Task: estimate the DFT-r2SCAN result for cleavage along a (100) plane decorated with H interstitials in iridium (Fm-3m, cubic) (Γ_H = 13.54 nm⁻² (1 per primitive 2D cell), cell charge q = 0, cleaved between atomic planes spaced by 1.92 Å).
Answer: E_seg per H atom (bulk → relaxed cleavage surface, negative values weaken cohesion) -1.89 eV and relative change in relaxed work of separation with respect to the pure crystal -64.1 %

Task: estimate the DFT-r2SCAN result for the (11-21) twin boundary of WC-structure TaN doped with F on an interstitial site (best interstitial site found, one segregated atom per 0.66 nm² of boundary plane) (remark: not checked against measurements).
Answer: segregation energy referenced to an interstitial site in bulk TaN (negative values favor segregation) -1.11 eV

Q: What does rev-vdW-DF2 give for conversion of the ring species cyclo[C(CCH3)CHCHCHCH]* to cyclo[C(CCH2)CHCHCHCH]* with release of H* onto Co/Si-terminated CoSi2(110)?
A: The C–H distance in the transition state, breaking bond is 1.59 Å, the ν‡ (magnitude of the imaginary frequency, fixed slab) is 811 cm⁻¹, the net Bader charge of the adsorbate at the transition state is -2.00 e and the ZPE difference between transition state and initial state is -0.07 eV.

Q: What does DFT-r2SCAN give for zinc selenide (F-43m, cubic) (under [110] uniaxial tensile stress)?
A: The tensile modulus at low strain is 82 GPa.

Q: What does ωB97M-V//r²SCAN+rVV10 give for the reaction Ga(CF3COO)2* + F* → Ga vacancy + GaF(CF3COO)2(g) at a top Ga atom (originally bonded to 3 F and 2 O) on fluorinated β-Ga2O3(010) with 11.6×10¹⁴ F/cm² (in-plane supercell area: 1.37 nm2) (remark: not checked against measurements; the surface is metastable, as it has a lower form)?
A: The energy to desorb the etch product is 5.98 eV.

Q: What does r²SCAN+rVV10 give for the reaction Sn* + Hdmae(g) → Sn(dmae)* + H* (on O) (dmae = 2-dimethylaminoethoxide) at a top Sn atom (originally bonded to 5 O) on clean SnO2(110) (rutile) (in-plane supercell area: 1.29 nm2) (remark: not checked against measurements; a state may be metastable; sensitive to the slab's thickness)?
A: The reaction energy of the ligand's uptake is -3.40 eV.

Task: estimate the harmonic transition-state theory on rev-vdW-DF2 result for the reaction MoO2(acac)2* → MoO2(acac)* + acac* on Mo(110) precovered with 4.6 H per nm² (1.75 nm² cell, acac: acetylacetonate) (remark: this method missed its lab check on clean surfaces' barriers; the barrier may be too high, as the path starts above the reactants' lowest state; only an estimate, as no saddle converged; may be too fast, as any rise to the separated fragments isn't counted; further bonds break past the saddle).
Answer: base-10 logarithm of the reaction probability per incident gas molecule at 300 °C, if not blocked by the layer 0.0

Q: What does harmonic transition-state theory on RPBE//rev-vdW-DF2 give for the reaction CH3I* → CH3* + I* on Si-terminated Mo5Si3(110)?
A: The log10 of the forward rate constant in s⁻¹ at 200 °C is 5.4, the log10 of the forward rate constant in s⁻¹ at 300 °C is 6.7, the log10 of the forward rate constant in s⁻¹ at 400 °C is 7.7, the log10 kb (s⁻¹ per site, unit coverages) at 300 °C is -5.3 and the log10 of the fraction of gas-phase collisions with the surface that lead to reaction at 300 °C is -8.1.

Task: estimate the LAK on r²SCAN geometries result for BP (space group F-43m) doped with 6.7×10²⁰ cm⁻³ S occupying 1.56% of the P sublattice (non-SOC calculation, ordered array of neutral impurities, host at its undoped r2SCAN lattice constants) (remark: not checked against measurements).
Answer: ΔE_VBM (doped minus undoped, host cores aligned) -0.038 eV, VBM spectral weight 99 %, projection of the VBM state onto S 0.4 %, CBM energy of the doped crystal relative to the pristine CBM, after alignment at the host cores -0.062 eV, Bloch character retained by the conduction band edge 97 % and S contribution to the conduction band minimum 3.0 %

Task: estimate the transition-state theory on HSE06-D3(BJ)//r²SCAN+rVV10 with a ωB97M-V cluster correction result for the reaction O-GaMe2* + tBuOH → O-GaMe(OtBu)* + CH4 (co-reactant's ligand exchange; following O-H* + GaMe3 → O-GaMe2* + CH4; the grafted Ga is bonded to one O and one OH of the surface) on α-cristobalite SiO2(101) with 4.9 single silanols per nm² (1.63 nm² cell) (remark: r2SCAN+rVV10 missed its lab check on barriers).
Answer: log_10 k(100 °C) for barrier crossing by the adsorbed reactant (k in s⁻¹) -3.8, log_10 k(200 °C) for barrier crossing by the adsorbed reactant (k in s⁻¹) -0.3, log_10 k(300 °C) for barrier crossing by the adsorbed reactant (k in s⁻¹) 1.9 and log_10 k(400 °C) for barrier crossing by the adsorbed reactant (k in s⁻¹) 3.5

Q: What does harmonic transition-state theory on optB88-vdW//rev-vdW-DF2 give for the reaction Al(C2H5)2(EtCp)* → Al(C2H5)(EtCp)* + C2H5* on Al/Ir-terminated IrAl(110) (remark: the same calculation in rev-vdW-DF2 missed its lab check on barriers; an adsorbate's ring lies on the surface, and has nearly left its metal)?
A: The log10 of the forward rate constant in s⁻¹ at 200 °C is 7.8, the log10 of the forward rate constant in s⁻¹ at 300 °C is 8.8, the log10 of the forward rate constant in s⁻¹ at 400 °C is 9.5 and the log10 kb (s⁻¹ per site, unit coverages) at 300 °C is 5.8.

Task: estimate the HSE06 ΔSCF on r²SCAN geometries result for an O atom (neighbours Ga at 1.85 Å (which has 5 O), Ga at 1.87 Å (4 O), Ga at 2.02 Å (5 O); 1.45 Å from the defect) at an O vacancy (charge +2; the missing O was bonded to 3 Ga; nearest metals Ga at 1.8 Å, Ga at 2.0 Å, Ga at 2.4 Å, Ga at 3.2 Å and Ga at 3.2 Å) in amorphous Ga-Zn oxide (Ga:Zn = 5:1) (remark: not checked against measurements; a learned potential made the glass; without the cell's charged background, about 0.2 eV higher per unit of positive charge).
Answer: O 1s core-level binding energy shift relative to the O average in the defect-free film 0.22 eV

Q: What does r²SCAN+rVV10 give for the band of the O-H stretch of weakly hydrogen-bonded OH bonded to Si (one mode per cell) on amorphous Si2N2O with 1.7 NH2, 3.4 OH and 3.4 NH per nm² (1.2 nm² cell) (remark: such values missed their lab check in r2SCAN+rVV10; one small patch, and a learned potential made the glass; rough for a hydrogen-bonded group)?
A: The Morse estimate of the anharmonic vibrational wave number is 3555 cm⁻¹.

Q: What does HSE06 ΔSCF on r²SCAN geometries give for an O atom (neighbours Ga at 1.83 Å (which has 4 O), Ga at 1.85 Å (4 O), Zn at 2.14 Å (4 O); 3.19 Å from the defect) at an O vacancy (charge 0; the missing O was bonded to 1 In and 2 Zn; nearest metals Zn at 1.9 Å, Zn at 2.0 Å, Ga at 2.7 Å, In at 2.7 Å and Zn at 3.5 Å) in non-crystalline In–Ga–Zn oxide with [In]:[Ga]:[Zn] = 1:1:2 (remark: not checked against measurements; a learned potential made the glass)?
A: The O 1s core-level binding energy shift relative to the O average in the defect-free film is 0.37 eV.

Task: estimate the DFT-PBEsol result for randomly distributed V vacancies in trivanadium silicide (Pm-3n, cubic) (8% of V sites or 6.2 defects per 100 total sites, initial magnetic moments parallel).
Answer: typical spacing from one silicon atom to the closest other silicon atom 3.92 Å, typical dNN(Si→V) 2.53 Å and typical spacing from one vanadium atom to the closest other vanadium atom 2.31 Å

Task: estimate the DD-PBE0 on HSE06 geometries result for substitutional beryllium on the gallium site next to substitutional phosphorus on the nitrogen site in wurtzite gallium nitride (P6_3mc, hexagonal) (charge 0, spin 1/2, about Cs symmetry, nucleus: Ga with 3 N at 1.92 to 1.93 Å and 1 P at 2.25 Å, 2.25 Å from the atom with the most spin) (remark: the isotropic part lacks core polarization).
Answer: isotropic hyperfine parameter a(⁶⁹Ga) -40.4 MHz and dipolar hyperfine coupling T(⁶⁹Ga) (A∥ = A_iso + 2T) 4.09 MHz